[transition-state theory on r²SCAN+rVV10 with PBEsol's prefactor] a single Cu adatom at a B step (with a triangular microfacet) of Ru(0001) (remark: this method missed its lab check on barriers; the program warned about an electronic state; the slab's magnetism may be an artefact; the prefactor is assumed, and may be tenfold off): exchange-mediated step-descent rate per path, 25 °C = 6.3e-06 s⁻¹, exchange-mediated step-descent rate per path, 100 °C = 0.021 s⁻¹, exchange-mediated step-descent rate per path, 250 °C = 220 s⁻¹, exchange-mediated step-descent rate per path, 400 °C = 36000 s⁻¹
[transition-state theory on RPBE with r²SCAN+rVV10's prefactor] lone copper adatom at an A step on Cu(111) whose edge has aluminum in every second site (remark: the same calculation in r2SCAN+rVV10 missed its lab check on barriers; the added element's arrangement is assumed; the prefactor is assumed, and may be tenfold off): exchange-mediated step-descent rate per path, 25 °C = 1.6e+08 s⁻¹, exchange-mediated step-descent rate per path, 100 °C = 1.1e+09 s⁻¹, exchange-mediated step-descent rate per path, 250 °C = 9.3e+09 s⁻¹, exchange-mediated step-descent rate per path, 400 °C = 3.1e+10 s⁻¹
[transition-state theory on r²SCAN+rVV10] lone iridium adatom at an A step on Ir(111) whose edge has titanium in every second site (remark: this method missed its lab check on barriers; the added element's arrangement is assumed; the prefactor is assumed, and may be tenfold off): exchange-mediated step-descent rate per path, 25 °C = 7.1e+10 s⁻¹
[transition-state theory on RPBE with PBEsol's prefactor] isolated Rh adatom at an Al-alloyed B-type step edge on Rh(111) (Al in alternate edge sites) (remark: the same calculation in r2SCAN+rVV10 missed its lab check on barriers; the adatom is metastable, as it's lower once it enters or rearranges the surface; the added element's arrangement is assumed; the prefactor is assumed, and may be tenfold off): exchange-mediated step-descent rate per path, 25 °C = 1.8e+08 s⁻¹, exchange-mediated step-descent rate per path, 100 °C = 1.2e+09 s⁻¹, exchange-mediated step-descent rate per path, 250 °C = 1e+10 s⁻¹, exchange-mediated step-descent rate per path, 400 °C = 3.4e+10 s⁻¹
[transition-state theory on PBEsol with r²SCAN+rVV10's prefactor] Cu/Al(100), single adatom at a close-packed step (remark: the same calculation in r2SCAN+rVV10 missed its lab check on barriers; the prefactor is assumed, and may be tenfold off): exchange-mediated step-descent rate per path, 25 °C = 1200 s⁻¹, exchange-mediated step-descent rate per path, 100 °C = 100000 s⁻¹, exchange-mediated step-descent rate per path, 250 °C = 1.6e+07 s⁻¹, exchange-mediated step-descent rate per path, 400 °C = 2.6e+08 s⁻¹
[transition-state theory on r²SCAN+rVV10 with RPBE's prefactor] one adsorbed Co atom at an A-type step (square, {100}-like step face) on Co(0001) (remark: this method missed its lab check on barriers; the prefactor is assumed, and may be tenfold off): exchange-mediated step-descent rate per path, 25 °C = 1.7e+08 s⁻¹, exchange-mediated step-descent rate per path, 100 °C = 1.2e+09 s⁻¹, exchange-mediated step-descent rate per path, 250 °C = 1.1e+10 s⁻¹, exchange-mediated step-descent rate per path, 400 °C = 3.6e+10 s⁻¹
[transition-state theory on PBEsol with r²SCAN+rVV10's prefactor] a single Mo adatom at a close-packed step, with Ru in every second site of its edge, of Mo(110) (remark: the same calculation in r2SCAN+rVV10 missed its lab check on barriers; the added element's arrangement is assumed; the prefactor is assumed, and may be tenfold off): exchange-mediated step-descent rate per path, 25 °C = 14000 s⁻¹, exchange-mediated step-descent rate per path, 100 °C = 620000 s⁻¹, exchange-mediated step-descent rate per path, 250 °C = 4.7e+07 s⁻¹, exchange-mediated step-descent rate per path, 400 °C = 5.1e+08 s⁻¹
[transition-state theory on r²SCAN+rVV10 with PBEsol's prefactor] one Mo adatom at the triangular-microfaceted B step of the Pt(111) surface (remark: this method missed its lab check on barriers; the adatom is metastable, as it's lower once it enters or rearranges the surface; the slab's magnetism may be an artefact; the prefactor is assumed, and may be tenfold off): exchange-mediated step-descent rate per path, 25 °C = 6.6e+09 s⁻¹, exchange-mediated step-descent rate per path, 100 °C = 2.5e+10 s⁻¹, exchange-mediated step-descent rate per path, 250 °C = 1.2e+11 s⁻¹